Q: What does r2SCAN+rVV10//rev-vdW-DF2 give for the decomposition of surface-bound CH$_2$CH$_2$CHC to surface-bound CHCH$_2$CHC and hydrogen adatom on Ru(0001) (remark: not checked against measurements)?
A: The reaction energy (each species adsorbed separately) is -0.37 eV.

Q: What does optB88-vdW//rev-vdW-DF2 give for the elementary step CH$_3$C(O)NCH* + O* → CH$_3$C(O)NC* + OH* on Rh(111) (remark: not checked against measurements)?
A: The reaction energy (each species adsorbed separately) is -0.07 eV.